Simulation summary

At the SCAN+rVV10 level, hexagonal InPdPtLa (P-6m2, hexagonal) (remark: doubtful: it includes the strain energy of another functional's geometry) shows a heat of formation of -1.0 eV atom⁻¹.

At the MS0 level, Sr4SiGeF16 (C2/m) (remark: doubtful: it includes the strain energy of another functional's geometry) shows a heat of formation of -3.5 eV atom⁻¹.

According to DFT (LDA), a sheet of BiSbSe2Te (R3m) (1 layer) (remark: doubtful: it includes the strain energy of another functional's geometry) has a heat of formation of -0.2 eV atom⁻¹.

At the SevenNet-0 (machine-learned potential) level, hexagonal InMg3 (P63/mmc, hexagonal) shows a heat of formation of -0.1 eV atom⁻¹.

At the DFT (PBEsol) level, monoclinic HgCdMg2Se4 (Cm, monoclinic) shows a heat of formation of -0.8 eV atom⁻¹.

According to WC, Au2CdO4 (I41/a) (remark: doubtful: it includes the strain energy of another functional's geometry) has a heat of formation of -0.5 eV atom⁻¹.

At the MACE-MPA-0 (machine-learned potential) level, trigonal Sn2In6Mg (P-3m1, trigonal) shows a heat of formation of 0.0 eV atom⁻¹.

According to DFT (r2SCAN), hexagonal RhMg2Si (P63/mmc, hexagonal) has a heat of formation of -0.6 eV atom⁻¹.

According to r2SCAN+SOC, Ag8CuSn2 (C2/m) (remark: doubtful: it includes the strain energy of another functional's geometry) has a heat of formation of 0.1 eV atom⁻¹.

According to DFT (LDA), trigonal Pt5S3Se5Te2 (P3m1, trigonal) (remark: doubtful: it relaxed to a cell whose proportions differ from the given one's by over 8%) has a heat of formation of -0.4 eV atom⁻¹.

According to TPSS, triclinic BaSi7P10 (P1, triclinic) (remark: doubtful: it includes the strain energy of another functional's geometry) has a heat of formation of -0.3 eV atom⁻¹.

At the MACE-MPA-0 (machine-learned potential) level, UNCl (P4/nmm) shows a heat of formation of -1.7 eV atom⁻¹.